First-principles data

We ran DFT-PBEsol on the (010) surface of Sc3PTe (P21/m) (7.8 Å film) and found that its E_vac − E_F is 3.45 eV.